With HSE06 hybrid DFT, we obtain for CoV2 (I4/mcm) a lowest zone-center optical phonon frequency (negative if imaginary) of 143.2 cm-1. Calculations on Ga3InB3As7 (R3m) with PET-MAD-S 1.6 (machine-learned potential) yield a lowest zone-center optical phonon frequency (negative if imaginary) of 33.97 cm-1. Calculations on C5H4Br2OS2 (C2/c) (P = 1 GPa) with rVV10 yield a lowest zone-center optical phonon frequency (negative if imaginary) of 44.51 cm-1. With MACE-MPA-0 (machine-learned potential), we obtain for Cu2AgCo3 (P3m1) a lowest zone-center optical phonon frequency (negative if imaginary) of 51.83 cm-1. Calculations on Al5IrFe4 (P4/mmm) with PET-OMat-S (machine-learned potential) yield a lowest zone-center optical phonon frequency (negative if imaginary) of 84.16 cm-1. With MACE-MPA-0 (machine-learned potential), we obtain for MnNi3Sc2Ge4 (P-4m2) a lowest zone-center optical phonon frequency (negative if imaginary) of 62.88 cm-1. With GGA-PBEsol, we obtain for Ba2Pt4Sn3Bi (P-4m2) a lowest zone-center optical phonon frequency (negative if imaginary) of -48.85 cm-1. Calculations on Mn2CaO3 (Cmmm) with GGA-PBEsol yield a lowest zone-center optical phonon frequency (negative if imaginary) of 143.8 cm-1. With r2SCAN meta-GGA, we obtain for Ca3Cu2Cd2P4 (P-3m1) a lowest zone-center optical phonon frequency (negative if imaginary) of 59.31 cm-1. With MACE-MPA-0 (machine-learned potential), we obtain for SrLi6Zn4 (P-6m2) a lowest zone-center optical phonon frequency (negative if imaginary) of -31.02 cm-1. With PET-OMAD-S (machine-learned potential), we obtain for Ag4KRbCs6P4 (Cm) a lowest zone-center optical phonon frequency (negative if imaginary) of 38.54 cm-1. With PET-OMAD-S+D3(BJ) (machine-learned potential), we obtain for TaNb2VN4 (Pmm2) a lowest zone-center optical phonon frequency (negative if imaginary) of 176.8 cm-1. With MACE-MPA-0 (machine-learned potential), we obtain for GaNb4O8 (F-43m) a lowest zone-center optical phonon frequency (negative if imaginary) of 70.98 cm-1. Calculations on IrTaP (Pnma) with PET-MAD-S 1.6 (machine-learned potential) yield a lowest zone-center optical phonon frequency (negative if imaginary) of 51.23 cm-1. Calculations on LiScO2 (P63/mmc) with MACE-MPA-0 (machine-learned potential) yield a lowest zone-center optical phonon frequency (negative if imaginary) of -73.06 cm-1. Calculations on AuCoBa4 (C2/m) with MACE-MPA-0 (machine-learned potential) yield a lowest zone-center optical phonon frequency (negative if imaginary) of 33.67 cm-1. Calculations on C14H10 (P21) with rVV10 yield a lowest zone-center optical phonon frequency (negative if imaginary) of 36.14 cm-1. Calculations on CdPbAs2 (I-42d) with optB88-vdW yield a lowest zone-center optical phonon frequency (negative if imaginary) of 30.84 cm-1. Calculations on ScYCSe (P63mc) with PET-OMAD-S (machine-learned potential) yield a lowest zone-center optical phonon frequency (negative if imaginary) of 84.37 cm-1. Calculations on CuAgBaSb2 (P4/nmm) with PET-MAD-S 1.6 (machine-learned potential) yield a lowest zone-center optical phonon frequency (negative if imaginary) of 33.92 cm-1. With r2SCAN+D3(BJ), we obtain for C6H3F3 (C2/c) a lowest zone-center optical phonon frequency (negative if imaginary) of 25.09 cm-1. With MACE-MPA-0 (machine-learned potential), we obtain for AlNi2CaSi (I-4m2) a lowest zone-center optical phonon frequency (negative if imaginary) of 132.0 cm-1. With EAM (force field), we obtain for Pd5Al (Cmmm) a lowest zone-center optical phonon frequency (negative if imaginary) of 109.6 cm-1. Calculations on La3TaS7 (Cmcm) with SevenNet-l3i5 (machine-learned potential) yield a lowest zone-center optical phonon frequency (negative if imaginary) of -40.42 cm-1.